Relaxed structures from a DFT study of these cases:
- W on Ga's site with added F near the interface of amorphous HfO2 on amorphous InGaZnO4
- W on Ga's site near the interface of amorphous HfO2 on amorphous InGaZnO4

They can include metastable forms and reference structures, such as a clean host or a free molecule. Learned potentials proposed many of the starting structures, and made any amorphous part.

A periodic cell (Ga19Hf40In20O160WZn20, net moment 1 μB), relaxed in r2SCAN:
260
Lattice="11 0 0 0 11 0 0 0 26.3517" pbc="T T T"
O 7.874 1.037 0.027
O 6.044 8.407 0.086
In 1.728 9.321 0.232
O 5.176 0.09 0.445
O 4.377 5.712 0.422
Ga 0.881 4.354 0.712
O 3.439 8.271 0.668
O 10.377 5.593 0.84
In 9.51 2.182 0.857
Zn 5.218 2.026 0.971
O 0.21 7.977 1.12
Zn 6.931 7.451 1.538
O 7.625 9.796 1.521
O 7.159 5.406 1.658
In 4.852 9.577 1.813
In 9.706 9.627 1.813
In 1.886 1.07 1.895
O 0.761 10.309 1.856
Zn 7.263 0.609 2.045
O 0.785 2.883 1.998
O 1.828 5.408 1.982
Ga 8.987 5.505 2.146
O 3.662 2.186 2.187
In 3.641 6.6 2.198
O 8.761 7.447 2.173
O 6.645 2.441 2.281
Ga 0.666 6.817 2.491
O 9.263 0.889 2.626
O 9.229 3.681 2.603
Zn 6.129 4.191 2.844
O 5.36 7.756 2.778
O 3.224 10.488 2.819
Zn 2.91 3.784 2.923
O 2.001 7.866 3.148
O 4.483 4.897 3.45
O 5.849 10.886 3.381
O 10.423 5.996 3.621
Ga 1.677 9.661 3.583
Zn 4.248 0.983 3.706
Zn 8.149 2.456 3.8
In 0.065 3.883 3.783
O 10.253 9.313 3.911
O 1.216 0.637 4.093
In 9.036 7.641 4.333
O 7.636 6.017 4.524
In 10.186 0.4 4.595
O 1.938 4.046 4.604
In 5.751 7.202 4.764
Ga 6.835 10.402 4.827
O 6.741 3.224 4.965
O 3.659 6.804 4.97
O 7.28 8.665 4.995
O 8.17 0.689 5.223
O 10.134 2.723 5.216
O 3.718 1.832 5.36
O 2.118 9.482 5.446
In 3.627 4.775 5.578
Ga 7.193 4.763 5.791
In 2.019 0.747 6.093
Zn 5.408 2.166 6.085
Ga 3.013 8.015 6.133
O 5.946 0.096 6.305
O 5.628 5.576 6.339
O 9.847 7.544 6.483
O 10.985 10.818 6.525
O 4.784 8.427 6.765
Zn 0.527 8.972 6.826
Ga 10.539 3.183 6.962
Ga 7.729 0.977 7.078
O 8.266 4.848 7.324
O 1.746 7.496 7.363
Ga 4.871 10.135 7.461
O 0.949 2.081 7.597
O 3.176 4.607 7.618
O 10.81 4.96 7.59
O 6.447 2.236 7.716
W 9.384 6.372 7.719
Zn 5.688 6.926 7.745
O 3.144 10.774 7.7
O 9.151 2.213 7.789
O 8.492 10.595 8.046
Zn 1.633 5.699 8.131
O 7.647 7.188 8.432
In 10.39 0.499 8.481
O 0.576 9.609 8.905
In 7.759 3.434 8.986
O 5.769 10.382 9.027
Zn 1.995 2.375 9.157
Ga 4.171 4.579 9.259
O 4.641 6.492 9.284
In 7.591 9.185 9.253
Ga 2.382 10.069 9.251
Zn 5.472 1.384 9.412
O 10.276 6.794 9.412
O 3.916 2.709 9.533
O 6.098 4.47 10.041
O 3.607 8.924 9.992
O 2.444 5.452 10.119
O 2.116 0.527 10.283
O 7.127 1.954 10.328
Ga 10.919 8.531 10.271
O 10.037 0.996 10.472
O 9.107 4.003 10.528
Ga 3.168 7.178 10.577
In 6.314 6.506 10.708
O 9.221 9.1 10.691
O 1.305 2.808 10.947
Ga 9.685 5.711 10.855
O 6.439 8.643 10.967
O 1.412 7.905 11.146
Ga 4.929 9.812 11.068
O 5.031 0.643 11.259
In 8.233 0.55 11.361
Zn 0.627 0.633 11.565
In 3.377 1.831 11.554
O 8.217 6.444 11.646
Ga 1.732 4.434 11.654
Zn 6.663 3.233 11.774
O 0.061 5.262 11.94
O 4.509 6.733 11.934
O 3.509 3.904 12.133
In 9.851 3.152 12.376
O 0.249 9.903 12.508
In 8.607 8.434 12.659
O 4.274 9.415 12.774
O 7.933 2.111 12.894
Ga 4.427 5.211 12.938
Ga 1.08 8.306 13.022
O 6.167 4.511 13.144
O 7.896 10.436 13.052
O 10.816 1.542 13.216
O 2.657 0.994 13.32
O 10.41 7.476 13.426
O 2.034 6.662 13.49
Zn 5.525 8.25 13.516
O 1.231 3.907 13.602
Zn 7.787 5.723 13.714
O 7.195 7.546 13.845
O 9.422 4.54 13.954
Zn 10.369 10.708 13.975
Hf 0.241 5.677 14.147
Zn 3.318 10.312 14.152
Hf 1.466 2.121 14.466
Hf 7.429 0.912 14.623
O 1.872 8.851 14.738
O 4.263 5.486 14.764
O 5.663 2.223 15.066
Hf 2.999 7.106 15.299
O 4.71 8.201 15.334
Hf 5.682 4.195 15.412
O 9.014 10.85 15.35
O 0.697 0.293 15.512
O 7.367 5.143 15.649
O 8.448 2.314 15.72
O 6.105 10.8 15.745
O 2.91 2.609 15.851
O 0.119 2.773 15.932
O 1.655 5.619 15.856
O 10.195 5.976 15.911
O 3.365 10.713 16.059
Hf 9.196 4.224 16.192
Hf 4.534 1.241 16.53
Hf 10.02 1.137 16.564
Hf 1.313 9.717 16.722
Hf 5.847 9.016 16.791
O 7.519 8.013 16.923
O 2.397 7.84 17.145
O 10.803 8.237 17.117
O 5.405 4.264 17.345
Hf 1.777 3.343 17.48
Hf 0.587 6.387 17.451
O 10.887 4.314 17.659
O 10.492 10.583 17.81
O 5.088 7.383 17.916
O 5.861 1.454 18.04
O 8.31 4.595 17.954
Hf 9.043 8.732 18.132
Hf 6.75 6.087 18.159
O 9.341 1.959 18.29
O 3.479 2.265 18.265
O 2.258 10.253 18.349
O 5.104 9.904 18.529
O 7.958 10.379 18.538
O 2.114 5.131 18.561
O 1.036 1.964 18.651
Hf 3.543 8.485 19.017
Hf 5.222 3.198 19.157
O 8.12 7.169 19.201
Hf 9.824 3.757 19.303
O 10.586 6.121 19.316
Hf 9.677 0.398 19.634
Hf 6.314 0.236 19.743
Hf 2.561 0.832 19.68
O 5.846 5.278 19.707
O 1.664 7.762 19.69
O 9.98 8.939 19.963
O 6.85 2.495 20.162
O 4.564 1.262 20.371
Hf 1.383 5.755 20.376
O 8.634 4.766 20.534
O 0.52 0.158 20.604
O 2.999 9.913 20.611
O 0.419 4.023 20.719
O 4.265 7.583 20.658
O 9.696 2.18 20.755
O 4.158 3.821 20.783
O 8.11 0.151 20.904
Hf 9.259 6.673 20.915
Hf 0.793 9.115 21.037
O 2.269 1.989 21.376
O 5.984 9.912 21.441
Hf 4.67 5.709 21.588
Hf 7.528 3.541 21.735
O 0.16 7.014 21.748
Hf 0.38 2.229 21.868
O 7.905 7.816 21.85
O 2.547 5.925 21.986
Hf 4.121 2.324 22.314
O 6.511 5.2 22.284
Hf 4.18 9.216 22.252
Hf 7.9 9.766 22.381
O 2.077 8.682 22.599
O 10.077 9.542 22.557
O 4.022 0.216 22.829
O 6.155 2.41 22.862
O 8.957 5.633 22.856
O 5.085 7.382 23.09
O 4.149 4.282 23.201
O 8.707 2.898 23.25
O 0.611 0.809 23.444
Hf 1.523 6.959 23.45
O 0.402 3.394 23.512
Hf 7.249 6.719 23.559
O 8.515 0.116 23.985
O 7.264 8.756 24.106
O 3.258 2.116 24.286
Hf 9.695 4.419 24.345
Hf 10.397 10.414 24.36
O 6.115 0.293 24.543
O 3.948 9.259 24.503
Hf 7.31 1.976 24.557
O 0.085 6.026 24.593
O 2.945 6.328 24.693
Hf 4.116 0.234 24.858
O 5.889 5.832 24.875
O 0.607 8.628 24.882
Hf 1.199 2.058 24.998
Hf 3.995 4.346 25.166
O 8.481 6.344 25.254
Hf 4.571 7.41 25.306
O 8.251 3.582 25.616
O 5.569 3.062 25.702
Hf 7.262 10.02 25.776
O 10.783 0.802 25.912
O 10.756 3.339 25.917
Hf 10.143 7.278 25.87
O 9.297 9.262 25.894
O 2.261 3.687 26.003
O 2.372 0.391 26.102
Zn 6.833 4.787 26.217

A periodic cell (Ga19Hf40In20O160WZn20, charge +2, net moment 1 μB), relaxed in r2SCAN:
260
Lattice="11 0 0 0 11 0 0 0 26.3517" pbc="T T T"
O 7.86 1.051 0.042
O 6.032 8.426 0.092
In 1.719 9.342 0.222
O 5.187 0.099 0.449
O 4.384 5.716 0.435
Ga 0.885 4.37 0.702
O 3.428 8.291 0.667
In 9.511 2.188 0.837
Zn 5.21 2.029 0.938
O 10.39 5.62 0.855
O 0.187 8 1.124
Zn 6.931 7.468 1.525
O 7.63 9.794 1.527
O 7.159 5.422 1.638
In 4.865 9.581 1.809
In 9.704 9.612 1.811
In 1.896 1.084 1.875
O 0.763 10.323 1.866
Zn 7.248 0.612 2.034
O 0.787 2.892 1.991
O 1.824 5.417 1.99
Ga 8.986 5.512 2.134
O 3.667 2.21 2.18
In 3.62 6.631 2.17
O 8.737 7.434 2.224
O 6.595 2.446 2.306
Ga 0.644 6.825 2.485
O 9.227 0.938 2.649
O 9.218 3.698 2.595
Zn 6.056 4.217 2.703
O 5.351 7.749 2.775
O 3.249 10.52 2.797
Zn 2.903 3.812 2.883
O 1.988 7.87 3.148
O 5.871 10.889 3.407
O 4.484 4.916 3.465
O 10.425 5.989 3.632
Ga 1.722 9.676 3.556
Zn 4.289 1.024 3.679
Zn 8.122 2.465 3.751
In 0.053 3.882 3.76
O 10.212 9.315 3.901
O 1.232 0.637 4.083
In 9.028 7.627 4.361
In 10.197 0.393 4.559
O 1.933 4.003 4.58
O 7.635 5.971 4.642
In 5.747 7.112 4.728
Ga 6.854 10.358 4.837
O 3.656 6.813 4.974
O 7.234 8.606 4.992
O 6.798 3.082 5.054
O 10.168 2.662 5.177
O 8.213 0.589 5.283
O 3.759 1.825 5.375
O 2.221 9.522 5.406
In 3.551 4.793 5.569
Ga 7.135 4.659 5.828
In 2.079 0.677 6.047
Zn 5.447 2.071 6.129
Ga 3.028 8.039 6.127
O 5.984 0.035 6.346
O 5.54 5.45 6.329
O 9.835 7.559 6.456
O 0.03 10.746 6.471
O 4.785 8.365 6.827
Ga 10.601 3.128 6.899
Zn 0.466 8.912 6.851
Ga 7.764 0.92 7.105
O 1.726 7.525 7.314
O 8.155 4.783 7.395
O 10.764 4.916 7.388
Ga 4.917 10.072 7.492
O 1.002 2.014 7.558
O 2.951 4.635 7.576
W 9.303 6.322 7.638
Zn 5.705 6.834 7.716
O 3.216 10.775 7.691
O 6.5 2.181 7.768
O 9.235 2.167 7.79
Zn 1.434 5.779 8.098
O 8.533 10.55 8.081
O 7.606 7.211 8.335
In 10.463 0.456 8.373
O 0.652 9.65 8.938
Zn 2.077 2.316 9.104
In 7.902 3.375 9.059
O 5.804 10.329 9.068
Ga 3.898 4.66 9.189
Ga 2.448 10.073 9.232
O 4.76 6.296 9.276
O 10.168 6.551 9.269
In 7.632 9.131 9.269
Zn 5.623 1.395 9.434
O 3.973 2.829 9.524
O 3.647 8.864 9.933
O 2.36 5.563 10.126
O 2.272 0.56 10.263
O 7.374 1.768 10.269
O 6.429 4.379 10.252
O 10.317 0.471 10.447
O 9.291 3.902 10.613
Ga 3.018 7.27 10.728
O 9.184 9.026 10.726
Ga 10.987 9.384 10.688
Ga 9.692 5.705 10.834
In 6.298 6.426 10.762
O 1.33 2.838 10.863
O 6.444 8.586 10.959
Ga 4.972 9.828 10.986
O 5.095 0.693 11.217
O 1.376 8.102 11.21
In 8.494 0.584 11.442
In 3.494 1.927 11.536
Zn 0.847 0.937 11.648
Ga 1.642 4.457 11.66
O 8.222 6.401 11.666
Zn 6.78 3.268 11.806
O 4.453 6.753 11.941
O 0.07 5.418 11.974
O 3.405 3.96 12.183
O 0.263 9.971 12.503
In 9.826 3.284 12.583
In 8.553 8.37 12.651
O 4.257 9.504 12.691
O 7.903 2.136 12.919
Ga 4.375 5.241 12.979
Ga 1.06 8.318 13.077
O 8.081 10.45 13.078
O 2.531 1.048 13.186
O 10.69 1.532 13.171
O 6.11 4.543 13.202
O 2.016 6.661 13.507
O 10.379 7.562 13.527
Zn 5.429 8.282 13.477
O 1.018 3.86 13.577
Zn 7.684 5.768 13.805
O 7.097 7.578 13.829
Zn 10.208 10.722 13.95
O 9.334 4.661 14.034
Zn 3.279 10.364 14.088
Hf 0.202 5.742 14.202
Hf 1.408 2.098 14.516
Hf 7.379 0.955 14.669
O 1.867 8.887 14.72
O 4.22 5.515 14.802
O 5.613 2.249 15.072
Hf 2.982 7.139 15.324
O 4.668 8.259 15.303
Hf 5.641 4.223 15.444
O 8.921 10.873 15.429
O 0.607 0.307 15.451
O 8.383 2.365 15.731
O 7.305 5.209 15.748
O 6.04 10.822 15.726
O 2.848 2.653 15.819
O 0.043 2.794 15.923
O 1.609 5.651 15.861
O 10.155 6.02 15.969
O 3.268 10.806 15.974
Hf 9.167 4.263 16.256
Hf 4.499 1.262 16.535
Hf 9.961 1.161 16.586
Hf 1.286 9.763 16.714
Hf 5.84 9.02 16.779
O 7.515 8.034 16.911
O 2.375 7.881 17.141
O 10.795 8.276 17.121
O 5.332 4.261 17.359
Hf 1.757 3.382 17.496
Hf 0.573 6.429 17.488
O 10.87 4.335 17.671
O 10.507 10.625 17.81
O 5.07 7.392 17.877
O 5.843 1.464 18.028
O 8.287 4.598 18.005
Hf 9.027 8.752 18.131
O 3.453 2.273 18.241
Hf 6.745 6.1 18.152
O 9.314 1.982 18.307
O 2.267 10.295 18.315
O 5.091 9.919 18.495
O 7.954 10.405 18.53
O 2.103 5.158 18.565
O 1.014 2.011 18.67
Hf 3.532 8.504 19.008
Hf 5.2 3.205 19.162
O 8.112 7.185 19.194
Hf 9.831 3.767 19.335
O 10.575 6.134 19.331
Hf 9.672 0.409 19.646
Hf 6.307 0.255 19.735
Hf 2.547 0.85 19.68
O 5.842 5.285 19.703
O 1.646 7.777 19.67
O 9.97 8.973 19.958
O 6.834 2.494 20.155
O 4.546 1.28 20.357
Hf 1.379 5.774 20.394
O 0.521 0.172 20.604
O 8.643 4.776 20.568
O 4.257 7.596 20.64
O 2.987 9.925 20.591
O 0.422 4.041 20.738
O 9.697 2.187 20.765
O 4.142 3.838 20.782
O 8.098 0.169 20.903
Hf 9.248 6.694 20.925
Hf 0.785 9.128 21.034
O 2.264 2.002 21.379
O 5.97 9.931 21.427
Hf 4.669 5.726 21.582
Hf 7.5 3.547 21.725
O 0.157 7.036 21.748
O 7.884 7.84 21.843
Hf 0.38 2.236 21.875
O 2.548 5.95 21.994
Hf 4.17 9.231 22.239
Hf 4.11 2.342 22.314
O 6.508 5.218 22.283
Hf 7.882 9.787 22.38
O 2.071 8.703 22.593
O 10.062 9.56 22.558
O 4.012 0.229 22.824
O 6.143 2.417 22.865
O 8.962 5.689 22.877
O 5.074 7.403 23.082
O 8.691 2.927 23.24
O 4.145 4.298 23.199
O 0.61 0.821 23.452
O 0.399 3.405 23.517
Hf 1.524 6.981 23.454
Hf 7.244 6.741 23.555
O 8.508 0.139 23.993
O 7.255 8.773 24.109
O 3.255 2.13 24.288
Hf 9.7 4.426 24.329
Hf 10.389 10.43 24.355
O 6.11 0.305 24.542
O 3.938 9.273 24.5
Hf 7.303 1.99 24.552
O 0.086 6.037 24.593
O 2.941 6.344 24.708
Hf 4.114 0.246 24.846
O 5.876 5.853 24.867
O 0.604 8.643 24.88
Hf 1.201 2.075 24.999
Hf 4 4.361 25.163
O 8.465 6.36 25.281
Hf 4.564 7.432 25.294
O 8.266 3.584 25.619
O 5.578 3.079 25.694
Hf 7.26 10.035 25.774
O 10.783 0.819 25.922
O 10.76 3.363 25.918
Hf 10.141 7.289 25.857
O 9.294 9.275 25.895
O 2.27 3.697 26.012
O 2.375 0.406 26.106
Zn 6.871 4.827 26.173

A periodic cell (Ga19Hf40In20O160WZn20, charge +2, net moment 1 μB), relaxed in r2SCAN:
260
Lattice="11 0 0 0 11 0 0 0 26.3517" pbc="T T T"
O 7.873 1.033 0.042
O 6.038 8.415 0.096
In 1.723 9.329 0.225
O 4.388 5.706 0.441
O 5.184 0.095 0.46
Ga 0.898 4.351 0.713
O 3.432 8.277 0.673
In 9.52 2.174 0.841
O 10.408 5.611 0.868
Zn 5.211 2.025 0.951
O 0.196 7.992 1.127
Zn 6.939 7.459 1.531
O 7.64 9.783 1.53
O 7.168 5.412 1.639
In 4.857 9.571 1.81
In 9.713 9.608 1.813
In 1.902 1.069 1.882
O 0.767 10.314 1.873
Zn 7.252 0.604 2.025
O 0.799 2.88 2.007
O 1.835 5.397 2.004
Ga 8.993 5.503 2.144
O 3.67 2.195 2.197
In 3.626 6.616 2.179
O 8.751 7.43 2.22
O 6.61 2.44 2.307
Ga 0.651 6.809 2.482
O 9.232 3.688 2.601
O 9.238 0.924 2.65
Zn 6.078 4.212 2.729
O 5.355 7.743 2.78
O 3.24 10.494 2.825
Zn 2.914 3.795 2.916
O 1.991 7.855 3.155
O 5.869 10.879 3.394
O 4.497 4.903 3.486
O 10.433 5.983 3.64
Ga 1.698 9.656 3.573
Zn 4.277 0.994 3.691
Zn 8.129 2.459 3.753
In 0.07 3.879 3.772
O 10.233 9.313 3.913
O 1.226 0.629 4.103
In 9.042 7.626 4.357
In 10.196 0.394 4.576
O 1.945 4.014 4.613
O 7.643 5.981 4.593
In 5.752 7.135 4.738
Ga 6.855 10.36 4.823
O 6.794 3.123 5.039
O 3.659 6.806 4.992
O 7.255 8.615 5.002
O 10.167 2.685 5.197
O 8.204 0.609 5.262
O 3.743 1.813 5.373
O 2.154 9.488 5.441
In 3.589 4.787 5.59
Ga 7.167 4.697 5.811
In 2.05 0.699 6.069
Zn 5.439 2.094 6.089
Ga 3.02 8.023 6.146
O 5.973 0.054 6.315
O 5.592 5.506 6.345
O 9.864 7.553 6.466
O 0.013 10.765 6.515
O 4.785 8.399 6.798
Zn 0.497 8.921 6.847
Ga 10.575 3.156 6.926
Ga 7.746 0.937 7.082
O 8.215 4.8 7.362
O 1.749 7.509 7.375
O 10.813 4.935 7.477
Ga 4.907 10.102 7.473
O 0.98 2.046 7.574
O 3.129 4.6 7.627
O 6.467 2.187 7.739
W 9.352 6.34 7.673
Zn 5.692 6.888 7.73
O 3.196 10.786 7.69
O 9.186 2.192 7.777
Zn 1.578 5.713 8.14
O 8.508 10.577 8.077
In 10.425 0.484 8.419
O 7.613 7.207 8.357
In 7.799 3.401 8.99
O 0.619 9.681 8.986
O 5.807 10.353 9.036
Zn 2.057 2.394 9.109
Ga 2.432 10.111 9.242
Ga 4.149 4.607 9.252
O 4.649 6.474 9.282
O 10.15 6.632 9.333
In 7.621 9.146 9.251
Zn 5.521 1.375 9.414
O 3.96 2.747 9.54
O 6.138 4.461 10.035
O 3.622 8.925 9.968
O 2.416 5.481 10.113
O 2.209 0.585 10.265
O 7.184 1.92 10.322
O 10.119 0.826 10.425
O 9.047 3.978 10.625
Ga 3.122 7.206 10.588
In 6.28 6.487 10.735
Ga 0.024 9.092 10.652
O 9.194 9.084 10.711
Ga 9.644 5.719 10.848
O 1.287 2.85 10.869
O 6.448 8.622 10.951
Ga 4.951 9.81 11.046
O 5.064 0.644 11.236
O 1.411 7.942 11.173
In 8.334 0.61 11.39
Zn 0.729 0.906 11.54
In 3.454 1.876 11.552
Ga 1.675 4.456 11.649
Zn 6.742 3.294 11.744
O 8.178 6.445 11.656
O 0.02 5.305 11.949
O 4.471 6.74 11.925
O 3.44 3.926 12.16
O 0.302 9.93 12.384
In 9.831 3.242 12.505
In 8.545 8.415 12.652
O 4.268 9.447 12.747
O 7.93 2.142 12.902
Ga 4.391 5.225 12.949
Ga 1.115 8.277 13.046
O 7.911 10.45 13.005
O 6.138 4.537 13.118
O 2.599 1.021 13.247
O 10.768 1.541 13.17
O 10.403 7.543 13.445
O 2.026 6.623 13.496
Zn 5.479 8.281 13.541
O 1.102 3.881 13.586
Zn 7.717 5.747 13.773
O 7.146 7.57 13.863
Zn 10.35 10.717 13.9
O 9.365 4.611 14.002
Zn 3.304 10.349 14.123
Hf 0.211 5.71 14.18
Hf 1.45 2.112 14.492
Hf 7.397 0.921 14.62
O 1.88 8.859 14.702
O 4.253 5.497 14.771
O 5.632 2.223 15.052
Hf 2.994 7.11 15.314
O 4.688 8.224 15.344
O 8.993 10.851 15.297
O 0.657 0.281 15.438
Hf 5.651 4.192 15.432
O 8.407 2.318 15.714
O 7.329 5.151 15.688
O 6.082 10.796 15.729
O 2.886 2.634 15.832
O 0.078 2.76 15.923
O 1.627 5.629 15.853
O 10.169 5.986 15.941
O 3.309 10.758 16.016
Hf 9.178 4.224 16.228
Hf 9.983 1.126 16.54
Hf 4.524 1.24 16.533
Hf 1.302 9.733 16.717
Hf 5.86 9.009 16.802
O 7.521 7.987 16.923
O 2.386 7.853 17.134
O 10.804 8.242 17.113
O 5.36 4.245 17.346
Hf 1.77 3.35 17.496
Hf 0.582 6.397 17.473
O 10.88 4.311 17.659
O 10.513 10.595 17.776
O 5.085 7.379 17.907
O 5.861 1.448 18.03
O 8.296 4.581 17.977
Hf 9.041 8.716 18.133
O 3.471 2.249 18.247
Hf 6.753 6.085 18.163
O 9.338 1.952 18.274
O 2.26 10.262 18.332
O 5.099 9.905 18.512
O 7.959 10.369 18.503
O 2.11 5.132 18.562
O 1.031 1.987 18.679
Hf 3.542 8.482 19.016
Hf 5.214 3.186 19.162
O 8.121 7.162 19.209
Hf 9.833 3.735 19.314
O 10.583 6.12 19.323
Hf 9.692 0.382 19.621
Hf 6.319 0.235 19.735
Hf 2.562 0.828 19.682
O 5.848 5.263 19.706
O 1.661 7.755 19.677
O 9.989 8.973 19.946
O 6.847 2.478 20.159
O 4.563 1.26 20.362
Hf 1.383 5.751 20.387
O 0.534 0.154 20.602
O 8.647 4.747 20.55
O 3.001 9.906 20.6
O 9.709 2.157 20.744
O 0.419 4.02 20.731
O 4.267 7.578 20.652
O 4.155 3.816 20.785
O 8.117 0.135 20.881
Hf 9.258 6.655 20.928
Hf 0.798 9.111 21.034
O 2.274 1.983 21.38
O 5.986 9.914 21.434
Hf 4.673 5.705 21.586
Hf 7.511 3.534 21.73
O 0.162 7.015 21.747
O 7.907 7.816 21.849
Hf 0.385 2.214 21.865
O 2.551 5.924 21.991
Hf 4.183 9.214 22.246
Hf 4.12 2.322 22.316
O 6.514 5.202 22.285
Hf 7.899 9.766 22.374
O 2.082 8.68 22.596
O 10.078 9.543 22.556
O 4.025 0.213 22.829
O 6.154 2.401 22.869
O 8.963 5.649 22.87
O 5.085 7.386 23.091
O 8.706 2.899 23.236
O 4.153 4.279 23.203
O 0.619 0.803 23.451
O 0.406 3.383 23.514
Hf 1.532 6.959 23.451
Hf 7.251 6.723 23.559
O 8.516 0.12 23.987
O 7.267 8.756 24.108
O 3.263 2.112 24.292
Hf 9.711 4.404 24.327
Hf 10.4 10.412 24.353
O 3.945 9.258 24.508
O 6.118 0.287 24.552
Hf 7.316 1.968 24.55
O 0.092 6.019 24.593
O 2.949 6.327 24.708
Hf 4.122 0.231 24.854
O 5.885 5.836 24.875
O 0.612 8.626 24.882
Hf 1.208 2.06 24.998
Hf 4.008 4.346 25.167
O 8.478 6.345 25.276
Hf 4.571 7.415 25.3
O 8.274 3.566 25.614
O 5.585 3.067 25.704
Hf 7.272 10.014 25.775
O 10.79 0.805 25.921
O 10.77 3.35 25.925
Hf 10.151 7.273 25.86
O 9.303 9.26 25.895
O 2.279 3.679 26.017
O 2.381 0.39 26.114
Zn 6.876 4.803 26.181
